First-principles data

Calculations on Rb3K3Hg3Te2Se (Imm2) (at 1 GPa) with r2SCAN yield a d_max from Rb to its first coordination shell of 4.413 Å and a ΔV/V of -5.094 %.